Calculated properties

When CuMgNiO<sub>3</sub> (space group Cm) is calculated with r²SCAN+U, the calculated band gap is 1.16 eV. When O<sub>5</sub>PmScSi (space group P-1) is calculated with DFT-r2SCAN, the atomic volume is 12.5 Å³ per atom. We ran DFT-r2SCAN on GaLiSe<sub>4</sub>Si (100) (space group I-4) and found that its surface energy per unit area is 0.42 J/m2. When Co<sub>2</sub>Fe<sub>6</sub>O<sub>20</sub>P<sub>3</sub>V (space group P1) is calculated with r²SCAN+U (remark: not an altermagnet), the current spin polarization along the optimal direction is 0.00 %, the maximal altermagnetic spin-splitting energy is 0.00 eV and the average altermagnetic spin splitting is 0.000 eV. We ran DFT-HSE06 on KLaTc2O6 (space group Cmmm) and found that its calculated band gap is 2.75 eV. When BrClGd (space group R3m) is calculated with DFT-HSE06, the calculated band gap is 1.16 eV. We ran r²SCAN+U on F<sub>6</sub>FeKPd (space group I4/mmm) and found that its energy lowering from the trial's own spin structure to the most stable one found, whether collinear or non-collinear is 0.0 meV per magnetic atom, its noncollinear stabilization energy with the crystal structure held fixed is 0.0 meV per magnetic atom, its stabilisation energy of non-collinear magnetic order with respect to the lowest-energy collinear order is 0.0 meV per magnetic atom, its stabilisation energy of non-coplanar magnetic order with respect to the lowest-energy planar or collinear order is 0.0 meV per magnetic atom, its E<sub>FM</sub> − E<sub>min</sub> (minimum over collinear and non-collinear orders) is 212 meV per magnetic atom and its magnetization allowing for noncollinear spins is 0.00 T. We ran r²SCAN+rVV10 on HoCCl6 (space group C2/m) and found that its D<sub>calc</sub> is 2.96 g/cc and its formation energy ΔE<sub>cp</sub> relative to the most competing phases is 20 meV atom⁻¹. We ran r²SCAN+U on FeHfMgO<sub>6</sub>V (space group R3) and found that its D<sub>calc</sub> is 6.25 g/cc and its formation energy ΔE<sub>cp</sub> relative to the most competing phases is 62 meV atom⁻¹. We ran DFT-r2SCAN on Fe2Al5Ge3 (space group P1) and found that its largest local moment is 1.67 μ_B, its magnetization is 0.00 T, its magnitude of the spin polarization at the Fermi level is 0.00 % and its energy change from FM to the most stable non-FM ordering is -28.8 meV per magnetic atom. When Mn<sub>3</sub>Nb<sub>12</sub>W (space group Fm-3) is calculated with DFT-r2SCAN, the K<sub>0</sub> is 166 GPa. When HfNbNi2 (space group Pm) is calculated with DFT-r2SCAN, the formation energy ΔE<sub>cp</sub> relative to the most competing phases is 59 meV atom⁻¹ and the DOS at the Fermi level is 0.77 per eV per atom. When B<sub>4</sub>ReTa (space group Pmma) is calculated with DFT-r2SCAN, the magnetization M is 0.00 μB per atom. We ran DFT-r2SCAN on Al<sub>8</sub>Fe<sub>4</sub>La (space group P1) and found that its atomic volume is 15.4 Å³ per atom. We ran derived from diffusion Monte Carlo on cohesion (with LDA's fixed nodes) and from the RPA on formation and cohesion (on r²SCAN's orbitals) on BaF<sub>6</sub>Si (space group R-3m) and found that its RPA underbinding in the cohesive energy is 0.24 eV atom⁻¹. When the (211) surface of Li6Nb4Mn5H30 (space group I-4) (no spin) is calculated with DFT-r2SCAN, the surface energy per unit area is 0.95 J/m2.